Calculated properties

HSE06 run on MgNi₂Ga₂ (P-3m1) finished: theoretical band-gap energy = 0.00 eV
r2SCAN run on BaLaAuZnSi₂ (P3m1) finished: magnetic moment per atom = 0.00 μB/atom
r2SCAN run on Co₅Ni₃Pt₇ (Cmmm) finished: ρ = 15.44 g/cm^3, decomposition energy ΔEd (compound minus competing phases) = 8 meV atom⁻¹, atomization energy per atom = 5.29 eV/atom, electronic DOS g(EF) = 0.72 per eV per atom
TASK run on AlNb₃O₆ (P6₃22) finished: theoretical smallest vertical gap minus fundamental gap at the TASK level = 0.11 eV
r2SCAN run on NdPt₃Be₂ (Cmmm) finished: ρ = 12.93 g/cm^3, decomposition energy ΔEd (compound minus competing phases) = 176 meV atom⁻¹, electronic DOS g(EF) = 0.44 per eV per atom
r2SCAN run on half-Heusler ZrIrAs (F-43m) finished: theoretical direct band gap = 0.66 eV
HSE06 run on Ca₄Ga₆O₁₃ (I-43m) finished: magnetic moment per atom = 0.00 μB/atom
r2SCAN run on Sc3MgSb3Te (P4/mmm), interstitial H (remark: in a cell of 16 atoms) finished: single-atom hydrogen binding energy in the host = -0.98 eV, lattice volume expansion due to a single hydrogen interstitial = 2.4 Å3
r2SCAN run on (001)-oriented IrGe surface (Pnma) finished: workfunction = 4.67 eV
r2SCAN+rVV10 run on CsPb₅ScO₁₂ (C2/m) finished: G = 28 GPa, elastic modulus (E) = 75 GPa
r2SCAN run on ZrZnGe (Pnma) finished: G = 72 GPa, elastic modulus (E) = 181 GPa
r2SCAN run on ZrGeSi (Cmcm) finished: G = 90 GPa, elastic modulus (E) = 218 GPa
PBEsol run on TaNiB₂ (Cmcm) finished: E_f = -0.66 eV/atom
r2SCAN+rVV10 run on SiO₂ (silicon dioxide) (C2) finished: G = 29 GPa, elastic modulus (E) = 54 GPa; vs lab value: SiO2 (amorphous): Young's modulus 73 GPa (bulk); SiO2 (amorphous, silica glass): shear modulus 31.2 GPa
r2SCAN run on (20-21)-oriented ScTaN₂ surface (P6₃/mmc) finished: surface energy = 2.51 J/m²
LDA run on Cu₂Te (cuprous telluride) (C2/m) finished: compression modulus = 47 GPa